Simulation summary

crystal	system	functional	remark	result
the reaction Al(C2H5)2(EtCp)* → Al(C2H5)(EtCp)* + C2H5* on Al-terminated NiAl(100)	-	harmonic transition-state theory on RPBE//rev-vdW-DF2	an adsorbate's ring lies on the surface, and has nearly left its metal	log10 of the forward rate constant in s⁻¹ at 200 °C 6.8; log10 of the forward rate constant in s⁻¹ at 300 °C 7.9; log10 of the forward rate constant in s⁻¹ at 400 °C 8.7; log₁₀(k_−1/s⁻¹), reverse step, per site with θ = 1 for each reacting adsorbate, T = 300 °C 2.4
elementary step HCOOH* ⟶ COOH* + H* on an Ir(111) surface precovered with hexafluoroacetylacetonate at 1.9 nm⁻²	1.61 nm² cell, hfac: hexafluoroacetylacetonate	harmonic transition-state theory on RPBE//rev-vdW-DF2	the reactant is unbound in this method, so this means little	log10 of the forward rate constant in s⁻¹ at 200 °C 3.1; log10 of the forward rate constant in s⁻¹ at 300 °C 4.7; log10 of the forward rate constant in s⁻¹ at 400 °C 5.8
surface reaction RuOF4_ads → RuOF3_ads + F_ads on Ru(0001) with 15.7 × 10¹⁴ cm⁻² of preadsorbed Zn	1.02 nm² cell	harmonic transition-state theory on r2SCAN+rVV10//rev-vdW-DF2	the same calculation in rev-vdW-DF2 missed its lab check on clean surfaces' barriers; an adsorbed state may be short-lived; the barrier may be far too high, as the path may not begin at the reactant's lowest pose; may be too fast, as any rise to the separated fragments isn't counted	log10 of the forward rate constant in s⁻¹ at 200 °C 10.0; log10 of the forward rate constant in s⁻¹ at 300 °C 10.4; log10 of the forward rate constant in s⁻¹ at 400 °C 10.7
reaction of adsorbed MoOCl4 with adsorbed Al to give adsorbed MoOCl3 and adsorbed AlCl on Mo(110) pre-covered with 14.3 Al atoms per nm²	1.12 nm² cell	harmonic transition-state theory on rev-vdW-DF2	this method missed its lab check on clean surfaces' barriers; it may split as it lands; only an estimate, as no saddle converged; may be too fast, as any rise to the separated fragments isn't counted	log10 of the forward reaction rate per site in s⁻¹ at unit coverages and 200 °C 6.1; log10 of the forward reaction rate per site in s⁻¹ at unit coverages and 300 °C 7.4; log10 of the forward reaction rate per site in s⁻¹ at unit coverages and 400 °C 8.3
Si2H6(ads) → SiH3SiH2(ads) + H(ads) on Si-terminated CoSi2(111) at a Cp precoverage of 2.7 nm⁻²	1.49 nm² cell	harmonic transition-state theory on optB88-vdW//rev-vdW-DF2	the same calculation in rev-vdW-DF2 missed its lab check on clean surfaces' barriers; the barrier may be far too high, as the path may not begin at the reactant's lowest pose; the layer rearranges into a higher form than its reference, and a lower one may exist; the search may have missed a lower arrangement of the layer; DFT didn't follow the whole path	log10 of the forward rate constant in s⁻¹ at 200 °C 8.4; log10 of the forward rate constant in s⁻¹ at 300 °C 9.0; log10 of the forward rate constant in s⁻¹ at 400 °C 9.4; log10 of the reactive sticking coefficient at 300 °C, neglecting site blocking by the layer -2.2
reaction CH3O* → HCHO* + H* on Al-terminated D023-ZrAl3(110)	-	harmonic transition-state theory on r2SCAN+rVV10//rev-vdW-DF2	the same calculation in rev-vdW-DF2 missed its lab check on barriers	log10 of the forward rate constant in s⁻¹ at 200 °C -7.7; log10 of the forward rate constant in s⁻¹ at 300 °C -4.2; log10 of the forward rate constant in s⁻¹ at 400 °C -1.7; log₁₀(k_−1/s⁻¹), reverse step, per site with θ = 1 for each reacting adsorbate, T = 300 °C 3.3
reaction dmap* → CH3N(CH2)CH2CH(CH3)O* + H* on Al/Cu-terminated θ-CuAl2(101)	dmap: 1-dimethylamino-2-propoxide	harmonic transition-state theory on RPBE//rev-vdW-DF2	-	log10 of the forward rate constant in s⁻¹ at 200 °C -5.5; log10 of the forward rate constant in s⁻¹ at 300 °C -2.3; log10 of the forward rate constant in s⁻¹ at 400 °C -0.1
the reaction Hf(NH3)I4* → Hf(NH2)(HI)I3* on Hf/N-terminated HfN(100)	-	harmonic transition-state theory on rev-vdW-DF2	this method missed its lab check on barriers	log10 of the forward rate constant in s⁻¹ at 200 °C -2.5; log10 of the forward rate constant in s⁻¹ at 300 °C 0.0; log10 of the forward rate constant in s⁻¹ at 400 °C 1.8; log10 kb(300 °C) in s⁻¹, backward reaction 10.2
the reaction H2* → 2 H* on Al/Sc-terminated Al3Sc(111) precovered with 4.3 N(CH3)2 per nm²	1.16 nm² cell	harmonic transition-state theory on optB88-vdW//rev-vdW-DF2	the same calculation in rev-vdW-DF2 missed its lab check on clean surfaces' barriers	log10 of the forward rate constant in s⁻¹ at 200 °C 7.5; log10 of the forward rate constant in s⁻¹ at 300 °C 8.4; log10 of the forward rate constant in s⁻¹ at 400 °C 9.0; log₁₀(k_−1/s⁻¹), reverse step, per site with θ = 1 for each reacting adsorbate, T = 300 °C 6.1; log10 of the reactive sticking coefficient at 300 °C, neglecting site blocking by the layer -3.7
the reaction cyclo[C(CH3)CH2CH2CH2CH2]* → cyclo[C(CH3)CH2CH2CH2CH]* + H* on Rh(100)	-	harmonic transition-state theory on r2SCAN+rVV10//rev-vdW-DF2	the same calculation in rev-vdW-DF2 missed its lab check on barriers	log10 of the forward rate constant in s⁻¹ at 200 °C 12.6; log10 of the forward rate constant in s⁻¹ at 300 °C 12.6; log10 of the forward rate constant in s⁻¹ at 400 °C 12.7; log₁₀(k_−1/s⁻¹), reverse step, per site with θ = 1 for each reacting adsorbate, T = 300 °C 5.9
decomposition of surface-bound CO2 to surface-bound CO and O on Al-terminated RuAl(100) bearing a CO precoverage of 11.2 per nm²	1.07 nm² cell	harmonic transition-state theory on RPBE//rev-vdW-DF2	an adsorbed state may be short-lived; the layer rearranges into a higher form than its reference, and a lower one may exist	log10 of the forward rate constant in s⁻¹ at 200 °C -13.1; log10 of the forward rate constant in s⁻¹ at 300 °C -8.9; log10 of the forward rate constant in s⁻¹ at 400 °C -6.0
loss of one H atom from adsorbed MoO(OH)Br2 to the surface, forming MoO2Br2* and H*, on Si-terminated Mo5Si3(110)	-	harmonic transition-state theory on rev-vdW-DF2	this method missed its lab check on barriers; the barrier may be too low, as DFT didn't follow the whole path	log10 of the forward rate constant in s⁻¹ at 200 °C 0.5; log10 of the forward rate constant in s⁻¹ at 300 °C 2.7; log10 of the forward rate constant in s⁻¹ at 400 °C 4.2; log₁₀(k_−1/s⁻¹), reverse step, per site with θ = 1 for each reacting adsorbate, T = 300 °C 3.4
elementary step NbF5(ads) + H(ads) → NbF4(ads) + HF(ads) on Si-terminated NbSi2(10-12) at a precoverage of 9.8 H nm⁻²	1.53 nm² cell	harmonic transition-state theory on r2SCAN+rVV10//rev-vdW-DF2	the same calculation in rev-vdW-DF2 missed its lab check on clean surfaces' barriers; it may split as it lands; the surface itself rearranges; the layer rearranges into a higher form than its reference, and a lower one may exist; the barrier may be too low, as DFT didn't follow the whole path; DFT didn't follow the whole path; may be too fast, as any rise to the separated fragments isn't counted	log10 of the forward reaction rate per site in s⁻¹ at unit coverages and 200 °C -8.2; log10 of the forward reaction rate per site in s⁻¹ at unit coverages and 300 °C -4.4; log10 of the forward reaction rate per site in s⁻¹ at unit coverages and 400 °C -1.8
reaction SiHCl3* → SiHCl2* + Cl* on Si-terminated tetragonal MoSi2(112) precovered with 3.6 (Cp) per nm²	1.65 nm² cell	harmonic transition-state theory on rev-vdW-DF2	this method missed its lab check on clean surfaces' barriers; the barrier may be too high, as the path starts above the reactants' lowest state; the layer rearranges into a higher form than its reference, and a lower one may exist; the search may have missed a lower arrangement of the layer; DFT didn't follow the whole path	log10 of the forward rate constant in s⁻¹ at 200 °C -7.5; log10 of the forward rate constant in s⁻¹ at 300 °C -4.1; log10 of the forward rate constant in s⁻¹ at 400 °C -1.8; log10 of the reactive sticking coefficient at 300 °C, neglecting site blocking by the layer -17.6
dissociation of CHOH* into COH* and H* on the Si-terminated HfSi(210) surface (lattice parameters b < c < a)	-	harmonic transition-state theory on optB88-vdW//rev-vdW-DF2	the same calculation in rev-vdW-DF2 missed its lab check on barriers	log10 of the forward rate constant in s⁻¹ at 200 °C 1.8; log10 of the forward rate constant in s⁻¹ at 300 °C 3.8; log10 of the forward rate constant in s⁻¹ at 400 °C 5.2; log₁₀(k_−1/s⁻¹), reverse step, per site with θ = 1 for each reacting adsorbate, T = 300 °C 7.0
the reaction MoO2Cl2* → MoOCl2* + O* on Si-terminated Mo3Si(110) precovered with 7.4 Cl per nm²	1.35 nm² cell	harmonic transition-state theory on rev-vdW-DF2	this method missed its lab check on clean surfaces' barriers; the layer rearranges into a higher form than its reference, and a lower one may exist; may be too fast, as any rise to the separated fragments isn't counted	log10 of the forward rate constant in s⁻¹ at 200 °C 9.0; log10 of the forward rate constant in s⁻¹ at 300 °C 9.7; log10 of the forward rate constant in s⁻¹ at 400 °C 10.2